First-principles data

Q: What does r2SCAN give for Sr3CaIr2O9 (space group P21/c)?
A: The heat of formation is -2.19 eV per atom.